First-principles data

Meep, on r²SCAN+D4 with the gap of HSE06 run on monoclinic Cd2Te3I2Br2 (P2_1/m, No. 11) finished: wire-grid extinction ratio at 193 nm = 33.7 dB, wire-grid transmittance at 193 nm = 29 %
Meep, on r²SCAN with the gap of HSE06 run on tetragonal KAg2PS4 (I-42m, No. 121), gap: HSE06, wavelength: 193, period: 100, width: 30, height: 150 finished: wire-grid extinction ratio at 193 nm = 32.6 dB, wire-grid transmittance at 193 nm = 27 %
Meep, on r²SCAN+rVV10 run on hexagonal BiInS2 (P6_3/mmc, No. 194) finished: wire-grid extinction ratio at 193 nm = 24.4 dB, wire-grid transmittance at 193 nm = 28 %
Meep, on r²SCAN with the gap of HSE06 run on monoclinic Ca3Pd2O6 (C2/c, No. 15) finished: wire-grid extinction ratio at 193 nm = 39.5 dB, wire-grid transmittance at 193 nm = 28 %